First-principles data

MgPt3Zn2 [P4/mmm, tetragonal] by r2SCAN → abs. cross section per particle volume (small sphere in water, 400–700 nm) 19 μm²/μm³, abs. cross section per particle volume (small sphere in water, 700–1350 nm) 5.7 μm²/μm³
Y3Cu4Sn4 [Immm, orthorhombic] by r2SCAN → abs. cross section per particle volume (small sphere in water, 400–700 nm) 12 μm²/μm³, abs. cross section per particle volume (small sphere in water, 700–1350 nm) 4.9 μm²/μm³